DFT results

We ran harmonic transition-state theory on r²SCAN+rVV10//rev-vdW-DF2 on the N2H4* → NH2NH* + H* step on the (10-15) facet of Ru precovered with 1.2 DMBD per nm² (1.69 nm² cell, dmbd: 2,3-dimethylbutadiene) (remark: the same calculation in rev-vdW-DF2 missed its lab check on clean surfaces' barriers; any barrier to entering the layer is left out) and found that its log10 of the reaction probability per collision from the gas (300 °C, if the layer doesn't block it) is 0.0.